At the DFT-r2SCAN level, InIrO4 in P21/c shows a net moment of 0.0 μB per atom. At the DFT-r2SCAN level, Sc2IrGa in Fm-3m shows a net moment of 0.0 μB per atom.